{"formula": "Bi4SSe3Te2", "sg": "C2/m", "case": "2D sheet, 2 layers", "xc": "PBE+D3(BJ)", "mean NN distance [Å]": 2.923, "thickness d from the bottommost to the topmost atom [Å]": 16.98, "average interlayer spacing [Å]": 9.743}
{"formula": "HfOS", "sg": "P213", "case": "(001) slab, 11.3 Å film", "xc": "DFT-PBEsol", "mean NN distance [Å]": 2.167, "distance between the top and bottom atomic planes of the slab [Å]": 9.818}
{"formula": "Ta3Ga2", "case": "(100)-oriented slab, about 10 Å thick, with B for the outermost Ga", "xc": "DFT-PBEsol", "mean NN distance [Å]": 2.437, "thickness d from the bottommost to the topmost atom [Å]": 8.774, "distance from a substituent to the closest unsubstituted atom of the slab [Å]": 2.152}
{"formula": "Ag3Pd", "sg": "Pm-3m", "case": "(111) slab, 4.7 Å film", "xc": "DFT-PBE", "mean NN distance [Å]": 2.792, "distance between the top and bottom atomic planes of the slab [Å]": 2.419, "min. internuclear distance [Å]": 2.792}
{"formula": "α-Ga2O3", "sg": "R-3c", "case": "(0001) slab, 9.0 Å film", "xc": "DFT-PBEsol", "mean NN distance [Å]": 1.877, "distance between the top and bottom atomic planes of the slab [Å]": 6.845, "min. internuclear distance [Å]": 1.779}
{"formula": "ferroelectric orthorhombic HfO2", "case": "(100) slab, 5.2 Å film", "xc": "DFT-PBEsol", "mean NN distance [Å]": 1.983, "distance between the top and bottom atomic planes of the slab [Å]": 4.472, "min. internuclear distance [Å]": 1.977}
{"formula": "In6PSb5", "sg": "P-3m1", "case": "(10-10) slab, 7.3 Å film", "xc": "DFT-PBE", "mean NN distance [Å]": 2.877, "distance between the top and bottom atomic planes of the slab [Å]": 7.752, "min. internuclear distance [Å]": 2.613}
{"formula": "Ti2SeS", "sg": "P-6m2", "case": "(11-20) slab, 9.8 Å film", "xc": "DFT-PBEsol", "mean NN distance [Å]": 2.418, "distance between the top and bottom atomic planes of the slab [Å]": 8.763, "min. internuclear distance [Å]": 2.297}
{"formula": "MnNi4", "sg": "I4/mmm", "case": "(110) slab, 6.9 Å film", "xc": "DFT-PBEsol", "remark": "doubtful", "mean NN distance [Å]": 2.336, "distance between the top and bottom atomic planes of the slab [Å]": 5.087, "min. internuclear distance [Å]": 2.212}
{"formula": "TiPtSi2", "sg": "Pmn21", "case": "(010) slab, 11.3 Å film", "xc": "DFT-PBE", "mean NN distance [Å]": 2.514, "distance between the top and bottom atomic planes of the slab [Å]": 9.982, "min. internuclear distance [Å]": 2.401}
{"formula": "InGa2As3", "sg": "P3m1", "case": "(11-20) slab, 6.3 Å film", "xc": "DFT-PBE", "mean NN distance [Å]": 2.516, "distance between the top and bottom atomic planes of the slab [Å]": 4.910, "min. internuclear distance [Å]": 2.469}
{"formula": "delafossite AuAlO2", "sg": "R-3m", "case": "(11-20) slab, 5.8 Å film", "xc": "DFT-PBEsol", "mean NN distance [Å]": 1.874, "distance between the top and bottom atomic planes of the slab [Å]": 4.468, "min. internuclear distance [Å]": 1.779}